First-principles data

compound & symmetry & functional & rigidity modulus [GPa] & Young's modulus [GPa] \\
\hline
Mg$_{2}$SiS$_{4}$ & Fd$\bar{3}$m, no. 227 & r²SCAN+rVV10 & 48 & 121 \\
Al$_{4}$Au$_{8}$Ca & I4/mmm, no. 139 & r2SCAN meta-GGA & 30 & 83 \\
orthorhombic Tm$_5$PdGe$_2$ & No. 63 & r2SCAN meta-GGA & 45 & 114 \\
AlGaZnGeN$_{4}$ & P2$_{1}$, no. 4 & r2SCAN meta-GGA & 110 & 278 \\
BeIr$_{2}$SrB & Fdd2, no. 43 & DFT (PBEsol) & 51 & 136 \\
α-TiO & - & r²SCAN+U & 110 & 274 \\
Pu2C3-type Th$_{2}$C$_{3}$ & - & r2SCAN meta-GGA & 87 & 219 \\
Os$_{3}$WTi$_{2}$ & P$\bar{3}$m1, no. 164 & r2SCAN meta-GGA & 118 & 311 \\